Calculated properties

At the PBEsol level, CdSe (P63mc) (on the lattice of CdS) shows a hole mass (harmonic mean over directions) of 0.174 m_e. As measured, unstrained CdSe (wurtzite, P63mc) has a hole mass of 0.63 m_e (density-of-states, valence band v1).

According to LDA, HfO8Sn3 (I-42m, tetragonal) has a hole mass (harmonic mean over directions) of 2.253 m_e.